Simulation summary

extra H atom at an interstitial site near the amorphous ZrO2/amorphous Al2O3 interface (distance to interface 2 = 0.3 Å, in a-Al2O3, CN(O) = 1 at q = +1, CN(Zr) = 2 at q = -1) was studied in r2SCAN (remark: one site in one model; its depth differs with its charge; the same calculation in HSE06 missed its lab check), where its trap energy E_T − E_V for the +1/-1 transition, with respect to the a-ZrO2 valence band equals 2.83 eV. Within PBE0-D3(BJ)//ωB97X-D3(BJ), the protonolysis reaction SiF4(g) + HBr(g) → SiBrF3(g) + HF(g) is found to have an enthalpy change of the reaction at 298 K of 58.1 kJ/mol. The etch step *NH + HI(g) → I (on 1 Al) + *NH-H (HI splitting its H-I bond) on AlN(10-10) with each surface Al terminated by one F and each surface N by one H (in-plane cell area of 0.93 nm²) was studied in r2SCAN+rVV10 (remark: so low a frequency is only rough), where its lower limit for the imaginary reaction-coordinate frequency of the activated complex equals 158 cm^-1. cubic BN (F-43m) with S on 3.12% of the N sites (2.7×10²¹ cm⁻³) (periodic array of neutral dopants, at the undoped r2SCAN lattice, no spin-orbit coupling) was studied in TASK on r2SCAN geometries (remark: not checked against measurements), where its Fermi-surface band velocity as a fraction of the undoped band's, corrected for folding by the dopant superlattice equals 0.96, its Bloch spectral weight of the unfolded band at the Fermi level E_F equals 95 %, its site-projected band weight on S (Fermi surface) equals 8.9 % and its projected weight of the undoped band on the atom to be replaced, at the Fermi surface equals 1.2 %. Within LAK on r2SCAN geometries, an O atom (neighbours Zn at 1.90 Å (which has 4 O), Zn at 1.94 Å (5 O), In at 2.23 Å (5 O); 2.6 Å from the defect) at interstitial H (charge -1; as H on metal; nearest metals Zn at 1.6 Å, In at 2.0 Å, Zn at 2.7 Å, Zn at 2.8 Å and Zn at 3.1 Å) in amorphous In-Ga-Zn oxide (In:Ga:Zn = 4:2:3) (remark: such values missed their lab check; a learned potential made the glass; usually not the lowest form at this charge; includes a lasting rearrangement of the glass; the sign means little, as η is near 1) is found to have a nuclear quadrupole coupling constant C_Q of ¹⁷O of -2.24 MHz and a quadrupolar asymmetry parameter η_Q of 0.99. Te substituting for P at the P core of a 30° Shockley partial in indium(III) phosphide in No. 216 (Burgers vector 1/6⟨112⟩, line along ⟨110⟩, glide plane (111), core structure: glide set, with its core atoms paired along the line, one defect per 16.7 Å of line) was studied in dielectric-dependent r2SCAN hybrid on r2SCAN geometries (remark: the same calculation in r2SCAN missed its lab check in Si; includes the potential of a charged line, which depends on the cell), where its binding energy to the dislocation in charge state +1 (positive = attractive) equals 0.10 eV. a bilayer of BiTeI (Te-Bi-I from the bottom) on BiTeI (I-Bi-Te from the bottom) in AcB CaB stacking (bottom-up stacking notation, uppercase anions) was studied in HSE06 on r2SCAN+rVV10 geometries (remark: not checked against measurements), where its V_top − V_bottom (mean electrostatic potential at each layer's atoms) equals -37.4 mV. Ir_{i} in cubic gallium(III) arsenide (lowest formation energy configuration for each q) was studied in r2SCAN (remark: the spin is unsure), where its relaxation volume for q = +1, E_F at the VBM equals 20.2 Å³, its V_rel (q = +1, E_F = CBM) equals 37.9 Å³, its min. slope of formation energy vs. (001) biaxial tensile strain across orientational variants of the defect, q = +1, E_F = VBM equals -132 meV/%, its biaxial strain coefficient of the defect formation energy ((001) plane, tensile positive), highest value over all orientations, charge state +1, Fermi energy at the valence-band edge equals -49 meV/%, its minimum ∂E_form/∂ε over orientations, uniaxial tension along [110] with lateral relaxation, charge state +1, Fermi level at E_v equals -92 meV/% and its maximum strain derivative of the defect formation energy over orientations, uniaxial tension along [110], charge state +1, Fermi level at the VBM equals 6 meV/%.